Simulation summary

With B3LYP, we obtain for Pb2HfTiO6 in P4mm a calculated minimum direct band gap of 4.397 eV.
With SevenNet-l3i5 (machine-learned potential), we obtain for NaTl-type ZnLi a lowest zone-center optical phonon frequency (negative if imaginary) of 98.91 1/cm.
With r2SCAN, we obtain for cubic ordered Si$_{0.625}$Ge$_{0.375}$ in P$\bar{4}$3m a cell volume per atom of 21 A^3/atom.
With PBEsol, we obtain for trigonal Ge$_3$Pb$_2$C$_3$ in P3m1 a formation energy of 0.9 eV atom⁻¹.
With r2SCAN, we obtain for orthorhombic VBiCd$_2$O$_6$ in Cmc2$_1$ a maximum site-projected spin moment of 0.000 Bohr magnetons.
With rev-vdW-DF2, we obtain for monoclinic ordered MoSe$_{1.75}$Te$_{0.25}$ in Cm a cell volume per atom of 21 A^3/atom.
Calculations on orthorhombic Zr$_2$HfN$_3$ in Cmmm with PBEsol yield a density of 9.574 g/cc, an average nearest-neighbour interatomic distance of 2.255 Å, a lattice parameter along the a axis of 4.535 Å, a unit cell dimension b of 13.59 Å and a c-axis lattice parameter of 4.535 Å.
With WC, we obtain for cubic CoHfSi in F$\bar{4}$3m an average DOS within approximately ±0.2 eV of the Fermi level of 1.718 states/eV per atom, a mean Fermi velocity ⟨v$_F$⟩ of 1.642 10⁵ m/s, a spin polarization P close to the Fermi level of -8.68 % and a maximum site-projected spin moment of 0.175 Bohr magnetons.